According to rev-vdW-DF2 with spin-orbit coupling, 2L ZrSe2 (parallel, AbC AbC) (sites labeled bottom to top, uppercase for anions and lowercase for cations) (remark: not checked against measurements) has a valence band edge Ev at the zone centre relative to the vacuum above the top surface of -5.558 eV, a contribution of layer 1 from the bottom to the valence band maximum of 50 %, a contribution of layer 2 from the bottom to the valence band maximum of 50 %, an EC(M) − E_vac,top of -5.392 eV, a share of the CBM partial charge density in layer 1 from the bottom of 50 % and a share of the CBM partial charge density in layer 2 from the bottom of 50 %.

At the r2SCAN+rVV10 level, a bilayer of MoSSe (S-Mo-Se from the bottom) on WSe2 in AbA CaC stacking (sites lettered from the bottom, anions in capitals, strained to a common lattice) (remark: not checked against measurements) shows a vacuum-aligned VBM at K (upper-side vacuum) of -4.631 eV, a contribution of layer 1 from the bottom to the valence band maximum of 99 %, a contribution of layer 2 from the bottom to the valence band maximum of 1 %, a conduction band minimum at K relative to the top vacuum level of -3.999 eV, a share of the CBM partial charge density in layer 1 from the bottom of 0.00 % and a share of the CBM partial charge density in layer 2 from the bottom of 100 %.

At the rev-vdW-DF2 level, a WS2 monolayer on a polar CuInP2Se6 monolayer (cells: 2×2 on 1×1, polar layer: strained to match, dipole toward WS2, Cu side at the interface) (remark: not checked against measurements) shows a valence band maximum with respect to the top-surface vacuum level of -5.522 eV and a conduction-band minimum (CBM) measured from the upper-surface vacuum level of -4.464 eV.

According to DFT (LDA), 5-layer WSe2 with AbA CaC AcA CbC BcB stacking (sites labeled bottom to top, uppercase for anions and lowercase for cations) (remark: not checked against measurements) has a valence band maximum with respect to the top-surface vacuum level of -5.103 eV and a conduction-band minimum (CBM) measured from the upper-surface vacuum level of -4.152 eV.

At the rev-vdW-DF2 level, a parallel bilayer of MoSe2 in AbA BcB stacking (under a vertical pressure of 8 GPa, sites lettered from the bottom, anions in capitals) (remark: not checked against measurements) shows a valence band maximum with respect to the top-surface vacuum level of -4.898 eV and a conduction-band minimum (CBM) measured from the upper-surface vacuum level of -4.236 eV.

According to HSE06 on r2SCAN+rVV10 geometries, 1L-MoSe2 on 1L-WSe2 (R-type, AbA CaC) (stacking listed bottom to top, anions in uppercase, layers strained to a common in-plane lattice constant) (remark: not checked against measurements) has a vacuum-aligned VBM at K (upper-side vacuum) of -5.464 eV, a contribution of layer 1 from the bottom to the valence band maximum of 99 %, a contribution of layer 2 from the bottom to the valence band maximum of 1 %, a conduction band minimum at K relative to the top vacuum level of -3.807 eV, a share of the CBM partial charge density in layer 1 from the bottom of 0.00 % and a share of the CBM partial charge density in layer 2 from the bottom of 100 %.

At the r2SCAN+rVV10 level, a 4-layer stack of InSe in AbbA BaaB AccA CaaC stacking (sites labeled bottom to top, uppercase for anions and lowercase for cations) (remark: not checked against measurements) shows a VB maximum position w.r.t. the vacuum above the slab (at 0.11 of the Γ→K segment) of -5.735 eV, a contribution of layer 1 from the bottom to the valence band maximum of 15 %, a contribution of layer 2 from the bottom to the valence band maximum of 36 %, a contribution of layer 3 from the bottom to the valence band maximum of 35 %, a contribution of layer 4 from the bottom to the valence band maximum of 14 % and a zone-center conduction-band minimum (CBM) measured from the upper-surface vacuum level of -4.547 eV.

At the HSE06 on r2SCAN+rVV10 geometries level, a bilayer of α-In2Se3-type Ga2Se3 (fourfold side up) on α-In2Se3-type Ga2Se3 (fourfold side down) in AbBcA CaBbC stacking (sites lettered from the bottom, anions in capitals) (remark: not checked against measurements) shows an Ev relative to the top-surface vacuum level (maximum at k = 0.32 × ΓM from Γ) of -5.267 eV, a contribution of layer 1 from the bottom to the valence band maximum of 50 %, a contribution of layer 2 from the bottom to the valence band maximum of 50 %, a zone-center conduction-band minimum (CBM) measured from the upper-surface vacuum level of -3.559 eV, a share of the CBM partial charge density in layer 1 from the bottom of 50 % and a share of the CBM partial charge density in layer 2 from the bottom of 50 %.

According to HSE06 on r2SCAN+rVV10 geometries, monolayer SnS2 on a polar monolayer of CuInP2Se6 (√3×√3 on 1×1 cells, rotated by 30°, the polar layer strained to fit, the polar layer's dipole towards SnS2, which lies on its side with the Cu) (remark: not checked against measurements) has a valence band maximum relative to the vacuum above (at Γ in the supercell's folded zone) of -6.043 eV, a contribution of layer 1 from the bottom to the valence band maximum of 100 %, a contribution of layer 2 from the bottom to the valence band maximum of 0.00 %, a conduction band minimum relative to the vacuum above (at M in the supercell's folded zone) of -4.922 eV, a share of the CBM partial charge density in layer 1 from the bottom of 3 % and a share of the CBM partial charge density in layer 2 from the bottom of 97 %.

At the DFT (LDA) level, a parallel bilayer of HfS2 on H-MoTe2 in AbA CaB stacking (stacking listed bottom to top, anions in uppercase, layers strained to a common in-plane lattice constant) (remark: not checked against measurements; rough, as the gap is nearly or fully closed) shows a valence band maximum with respect to the top-surface vacuum level of -5.528 eV and a conduction-band minimum (CBM) measured from the upper-surface vacuum level of -5.547 eV.

At the HSE06 on r2SCAN+rVV10 geometries level, monolayer PtSe2 on monolayer GaSe (parallel, AbbA BcA stacking) (stacking listed bottom to top, anions in uppercase, layers strained to a common in-plane lattice constant) (remark: not checked against measurements) shows a VB maximum position w.r.t. the vacuum above the slab (at 0.21 of the Γ→K segment) of -5.959 eV, a contribution of layer 1 from the bottom to the valence band maximum of 42 %, a contribution of layer 2 from the bottom to the valence band maximum of 58 %, a conduction band edge at a fraction 0.48 of the Γ→M path, referenced to the vacuum level above the slab of -4.187 eV, a share of the CBM partial charge density in layer 1 from the bottom of 5 % and a share of the CBM partial charge density in layer 2 from the bottom of 95 %.

At the optB86b-vdW level, a 5-layer stack of MoS2 in AbA BcB AbA BcB CbC stacking (sites labeled bottom to top, uppercase for anions and lowercase for cations) (remark: not checked against measurements) shows a valence band maximum with respect to the top-surface vacuum level of -5.525 eV and a conduction-band minimum (CBM) measured from the upper-surface vacuum level of -4.545 eV.

According to rev-vdW-DF2 with spin-orbit coupling, a bilayer of WSSe (S-W-Se from the bottom) on MoSSe (S-Mo-Se from the bottom) in AbA BaB stacking (stacking listed bottom to top, anions in uppercase, layers strained to a common in-plane lattice constant) (remark: not checked against measurements) has a valence band edge Ev at the zone centre relative to the vacuum above the top surface of -4.676 eV, a contribution of layer 1 from the bottom to the valence band maximum of 74 %, a contribution of layer 2 from the bottom to the valence band maximum of 26 %, a conduction-band minimum (CBM) located 0.55 of the way from Γ to K, measured from the upper-surface vacuum level of -3.696 eV, a share of the CBM partial charge density in layer 1 from the bottom of 15 % and a share of the CBM partial charge density in layer 2 from the bottom of 85 %.

According to rev-vdW-DF2, the WS2/Ga2S3 heterobilayer with polar α-In2Se3-type Ga2S3 (2×2 WS2 on the tetrahedral side of a √3×√3 polar layer strained to match, 30° twist, P toward WS2) (remark: not checked against measurements) has a valence band maximum with respect to the top-surface vacuum level of -5.723 eV and a conduction-band minimum (CBM) measured from the upper-surface vacuum level of -4.107 eV.

According to HSE06 on r2SCAN+rVV10 geometries, a bilayer of WSSe (S-W-Se from the bottom) in AbA BcB stacking (sites labeled bottom to top, uppercase for anions and lowercase for cations) (remark: not checked against measurements) has a valence band edge Ev at the zone centre relative to the vacuum above the top surface of -4.716 eV, a contribution of layer 1 from the bottom to the valence band maximum of 81 %, a contribution of layer 2 from the bottom to the valence band maximum of 19 %, a conduction band minimum at K relative to the top vacuum level of -3.264 eV, a share of the CBM partial charge density in layer 1 from the bottom of 0.00 % and a share of the CBM partial charge density in layer 2 from the bottom of 100 %.

At the optB86b-vdW level, an antiparallel HfS2 homobilayer with the stacking sequence AbC AcB (layers pressed together at 8 GPa, registry given from bottom to top, anions as capital letters) (remark: not checked against measurements) shows a valence band maximum with respect to the top-surface vacuum level of -6.399 eV and a conduction-band minimum (CBM) measured from the upper-surface vacuum level of -5.310 eV.